Relaxed structures from a DFT study of HfSi2 (Cmcm); C49 structure, axes c < a < b, in tension along [001]

They can include metastable forms, forms that only their symmetry keeps from distorting, and reference structures, such as a clean host or a free molecule. Many lattices were held, and may come from another functional.

The crystal (HfSi2), relaxed in r2SCAN with its tensile strain held at 1% and its other strains free:
{"group": "Cmcm", "cell": {"a": 3.646, "b": 14.557, "c": 3.678}, "sites": [["Hf", "4c", 0, 0.1056, 0.25], ["Si", "4c", 0, 0.2499, 0.75], ["Si", "4c", 0, 0.4471, 0.25]]}

The crystal (HfSi2), relaxed in r2SCAN with its tensile strain held at 2.5% and its other strains free:
{"group": "Cmcm", "cell": {"a": 3.631, "b": 14.503, "c": 3.733}, "sites": [["Hf", "4c", 0, 0.3945, 0.75], ["Si", "4c", 0, 0.0527, 0.75], ["Si", "4c", 0, 0.2505, 0.25]]}

The crystal (HfSi2), relaxed in r2SCAN with its tensile strain held at 5% and its other strains free:
{"group": "Cmcm", "cell": {"a": 3.612, "b": 14.406, "c": 3.824}, "sites": [["Hf", "4c", 0, 0.1051, 0.25], ["Si", "4c", 0, 0.249, 0.75], ["Si", "4c", 0, 0.4477, 0.25]]}

The crystal (HfSi2), relaxed in r2SCAN with its tensile strain held at 7.5% and its other strains free:
{"group": "Cmcm", "cell": {"a": 3.595, "b": 14.279, "c": 3.915}, "sites": [["Hf", "4c", 0, 0.3957, 0.75], ["Si", "4c", 0, 0.0518, 0.75], ["Si", "4c", 0, 0.2517, 0.25]]}

The crystal (HfSi2), relaxed in r2SCAN with its tensile strain held at 10% and its other strains free:
{"group": "Cmcm", "cell": {"a": 3.576, "b": 14.181, "c": 4.006}, "sites": [["Hf", "4c", 0, 0.3962, 0.75], ["Si", "4c", 0, 0.0513, 0.75], ["Si", "4c", 0, 0.2526, 0.25]]}

The crystal (HfSi2), relaxed in r2SCAN with its tensile strain held at 12.5% and its other strains free:
{"group": "Cmcm", "cell": {"a": 3.553, "b": 14.118, "c": 4.097}, "sites": [["Hf", "4c", 0, 0.1035, 0.25], ["Si", "4c", 0, 0.2466, 0.75], ["Si", "4c", 0, 0.4492, 0.25]]}

The crystal (HfSi2), relaxed in r2SCAN with its tensile strain held at 15% and its other strains free:
{"group": "Cmcm", "cell": {"a": 3.539, "b": 14.056, "c": 4.188}, "sites": [["Hf", "4c", 0, 0.1032, 0.25], ["Si", "4c", 0, 0.246, 0.75], ["Si", "4c", 0, 0.4496, 0.25]]}

The crystal (HfSi2), relaxed in r2SCAN with its tensile strain held at 17.5% and its other strains free:
{"group": "Cmcm", "cell": {"a": 3.523, "b": 14.018, "c": 4.279}, "sites": [["Hf", "4c", 0, 0.103, 0.25], ["Si", "4c", 0, 0.2455, 0.75], ["Si", "4c", 0, 0.4497, 0.25]]}

The crystal (HfSi2), relaxed in r2SCAN with its tensile strain held at 20% and its other strains free:
{"group": "Cmcm", "cell": {"a": 3.498, "b": 13.986, "c": 4.37}, "sites": [["Hf", "4c", 0, 0.3972, 0.75], ["Si", "4c", 0, 0.0504, 0.75], ["Si", "4c", 0, 0.2552, 0.25]]}

The crystal (HfSi2), relaxed in r2SCAN with its tensile strain held at 22.5% and its other strains free:
{"group": "Cmcm", "cell": {"a": 3.479, "b": 13.939, "c": 4.461}, "sites": [["Hf", "4c", 0, 0.1025, 0.25], ["Si", "4c", 0, 0.2443, 0.75], ["Si", "4c", 0, 0.449, 0.25]]}

The crystal (HfSi2), relaxed in r2SCAN with its tensile strain held at 26.25% and its other strains free:
{"group": "Cmcm", "cell": {"a": 3.425, "b": 13.904, "c": 4.598}, "sites": [["Hf", "4c", 0, 0.1023, 0.25], ["Si", "4c", 0, 0.243, 0.75], ["Si", "4c", 0, 0.4473, 0.25]]}

The crystal (HfSi2), relaxed in r2SCAN with its tensile strain held at 25% and its other strains free:
{"group": "Cmcm", "cell": {"a": 3.445, "b": 13.903, "c": 4.552}, "sites": [["Hf", "4c", 0, 0.1023, 0.25], ["Si", "4c", 0, 0.2433, 0.75], ["Si", "4c", 0, 0.4476, 0.25]]}

The crystal (HfSi2), relaxed in PBEsol with its tensile strain held at 1% and its other strains free:
{"group": "Cmcm", "cell": {"a": 3.642, "b": 14.334, "c": 3.675}, "sites": [["Hf", "4c", 0, 0.3953, 0.25], ["Si", "4c", 0, 0.055, 0.25], ["Si", "4c", 0, 0.2502, 0.75]]}

The crystal (HfSi2), relaxed in PBEsol with its tensile strain held at 2.5% and its other strains free:
{"group": "Cmcm", "cell": {"a": 3.627, "b": 14.277, "c": 3.73}, "sites": [["Hf", "4c", 0, 0.3955, 0.75], ["Si", "4c", 0, 0.0549, 0.75], ["Si", "4c", 0, 0.2507, 0.25]]}

The crystal (HfSi2), relaxed in PBEsol with its tensile strain held at 5% and its other strains free:
{"group": "Cmcm", "cell": {"a": 3.606, "b": 14.157, "c": 3.821}, "sites": [["Hf", "4c", 0, 0.3961, 0.75], ["Si", "4c", 0, 0.0549, 0.75], ["Si", "4c", 0, 0.2515, 0.25]]}

The crystal (HfSi2), relaxed in PBEsol with its tensile strain held at 7.5% and its other strains free:
{"group": "Cmcm", "cell": {"a": 3.582, "b": 14.054, "c": 3.912}, "sites": [["Hf", "4c", 0, 0.1033, 0.25], ["Si", "4c", 0, 0.2476, 0.75], ["Si", "4c", 0, 0.4453, 0.25]]}

The crystal (HfSi2), relaxed in PBEsol with its tensile strain held at 10% and its other strains free:
{"group": "Cmcm", "cell": {"a": 3.556, "b": 13.979, "c": 4.003}, "sites": [["Hf", "4c", 0, 0.3971, 0.75], ["Si", "4c", 0, 0.0543, 0.75], ["Si", "4c", 0, 0.2535, 0.25]]}

The crystal (HfSi2), relaxed in PBEsol with its tensile strain held at 12.5% and its other strains free:
{"group": "Cmcm", "cell": {"a": 3.528, "b": 13.93, "c": 4.094}, "sites": [["Hf", "4c", 0, 0.1026, 0.25], ["Si", "4c", 0, 0.2454, 0.75], ["Si", "4c", 0, 0.4462, 0.25]]}

The crystal (HfSi2), relaxed in PBEsol with its tensile strain held at 15% and its other strains free:
{"group": "Cmcm", "cell": {"a": 3.509, "b": 13.874, "c": 4.185}, "sites": [["Hf", "4c", 0, 0.3976, 0.75], ["Si", "4c", 0, 0.0536, 0.75], ["Si", "4c", 0, 0.2552, 0.25]]}

The crystal (HfSi2), relaxed in PBEsol with its tensile strain held at 17.5% and its other strains free:
{"group": "Cmcm", "cell": {"a": 3.485, "b": 13.834, "c": 4.276}, "sites": [["Hf", "4c", 0, 0.1021, 0.25], ["Si", "4c", 0, 0.2439, 0.75], ["Si", "4c", 0, 0.4459, 0.25]]}

The crystal (HfSi2), relaxed in PBEsol with its tensile strain held at 20% and its other strains free:
{"group": "Cmcm", "cell": {"a": 3.451, "b": 13.79, "c": 4.367}, "sites": [["Hf", "4c", 0, 0.3982, 0.75], ["Si", "4c", 0, 0.0551, 0.75], ["Si", "4c", 0, 0.2572, 0.25]]}

The crystal (HfSi2), relaxed in PBEsol with its tensile strain held at 22.5% and its other strains free:
{"group": "Cmcm", "cell": {"a": 3.385, "b": 13.701, "c": 4.458}, "sites": [["Hf", "4c", 0, 0.3991, 0.75], ["Si", "4c", 0, 0.0611, 0.75], ["Si", "4c", 0, 0.2597, 0.25]]}

The crystal (HfSi2), relaxed in PBEsol with its tensile strain held at 21.88% and its other strains free:
{"group": "Cmcm", "cell": {"a": 3.417, "b": 13.718, "c": 4.435}, "sites": [["Hf", "4c", 0, 0.3989, 0.25], ["Si", "4c", 0, 0.059, 0.25], ["Si", "4c", 0, 0.2587, 0.75]]}

The crystal (HfSi2), relaxed in PBEsol with its tensile strain held at 21.25% and its other strains free:
{"group": "Cmcm", "cell": {"a": 3.429, "b": 13.742, "c": 4.412}, "sites": [["Hf", "4c", 0, 0.1013, 0.25], ["Si", "4c", 0, 0.2419, 0.75], ["Si", "4c", 0, 0.4424, 0.25]]}

The crystal (HfSi2), relaxed in RPBE with its tensile strain held at 1% and its other strains free:
{"group": "Cmcm", "cell": {"a": 3.693, "b": 14.679, "c": 3.713}, "sites": [["Hf", "4c", 0, 0.1057, 0.25], ["Si", "4c", 0, 0.25, 0.75], ["Si", "4c", 0, 0.4462, 0.25]]}

The crystal (HfSi2), relaxed in RPBE with its tensile strain held at 2.5% and its other strains free:
{"group": "Cmcm", "cell": {"a": 3.678, "b": 14.62, "c": 3.768}, "sites": [["Hf", "4c", 0, 0.3946, 0.75], ["Si", "4c", 0, 0.0536, 0.75], ["Si", "4c", 0, 0.2504, 0.25]]}

The crystal (HfSi2), relaxed in RPBE with its tensile strain held at 5% and its other strains free:
{"group": "Cmcm", "cell": {"a": 3.657, "b": 14.51, "c": 3.86}, "sites": [["Hf", "4c", 0, 0.1049, 0.25], ["Si", "4c", 0, 0.2489, 0.75], ["Si", "4c", 0, 0.4467, 0.25]]}

The crystal (HfSi2), relaxed in RPBE with its tensile strain held at 7.5% and its other strains free:
{"group": "Cmcm", "cell": {"a": 3.639, "b": 14.376, "c": 3.952}, "sites": [["Hf", "4c", 0, 0.1041, 0.25], ["Si", "4c", 0, 0.2481, 0.75], ["Si", "4c", 0, 0.447, 0.25]]}

The crystal (HfSi2), relaxed in RPBE with its tensile strain held at 10% and its other strains free:
{"group": "Cmcm", "cell": {"a": 3.614, "b": 14.296, "c": 4.043}, "sites": [["Hf", "4c", 0, 0.1037, 0.75], ["Si", "4c", 0, 0.2471, 0.25], ["Si", "4c", 0, 0.4475, 0.75]]}

The crystal (HfSi2), relaxed in RPBE with its tensile strain held at 12.5% and its other strains free:
{"group": "Cmcm", "cell": {"a": 3.592, "b": 14.217, "c": 4.135}, "sites": [["Hf", "4c", 0, 0.1033, 0.25], ["Si", "4c", 0, 0.2463, 0.75], ["Si", "4c", 0, 0.448, 0.25]]}

The crystal (HfSi2), relaxed in RPBE with its tensile strain held at 15% and its other strains free:
{"group": "Cmcm", "cell": {"a": 3.573, "b": 14.17, "c": 4.227}, "sites": [["Hf", "4c", 0, 0.3969, 0.75], ["Si", "4c", 0, 0.0515, 0.75], ["Si", "4c", 0, 0.2544, 0.25]]}

The crystal (HfSi2), relaxed in RPBE with its tensile strain held at 17.5% and its other strains free:
{"group": "Cmcm", "cell": {"a": 3.551, "b": 14.127, "c": 4.319}, "sites": [["Hf", "4c", 0, 0.1029, 0.25], ["Si", "4c", 0, 0.2448, 0.75], ["Si", "4c", 0, 0.4484, 0.25]]}

The crystal (HfSi2), relaxed in RPBE with its tensile strain held at 20% and its other strains free:
{"group": "Cmcm", "cell": {"a": 3.523, "b": 14.089, "c": 4.411}, "sites": [["Hf", "4c", 0, 0.3975, 0.75], ["Si", "4c", 0, 0.0522, 0.75], ["Si", "4c", 0, 0.2561, 0.25]]}

The crystal (HfSi2), relaxed in RPBE with its tensile strain held at 25% and its other strains free:
{"group": "Cmcm", "cell": {"a": 3.117, "b": 14.15, "c": 4.595}, "sites": [["Hf", "4c", 0, 0.1001, 0.25], ["Si", "4c", 0, 0.2349, 0.75], ["Si", "4c", 0, 0.4217, 0.25]]}

The crystal (HfSi2), relaxed in RPBE with its tensile strain held at 23.75% and its other strains free:
{"group": "Cmcm", "cell": {"a": 3.468, "b": 13.998, "c": 4.549}, "sites": [["Hf", "4c", 0, 0.3981, 0.75], ["Si", "4c", 0, 0.0554, 0.75], ["Si", "4c", 0, 0.2578, 0.25]]}

The crystal (HfSi2), relaxed in RPBE with its tensile strain held at 22.5% and its other strains free:
{"group": "Cmcm", "cell": {"a": 3.495, "b": 14.017, "c": 4.503}, "sites": [["Hf", "4c", 0, 0.1021, 0.25], ["Si", "4c", 0, 0.243, 0.75], ["Si", "4c", 0, 0.4458, 0.25]]}
